First-principles data

PtSrH3 (C2/c, no. 15); DD-r²SCANH with spin-orbit coupling; excess of the least direct gap over the band gap by DD-r2SCANH 0.11 eV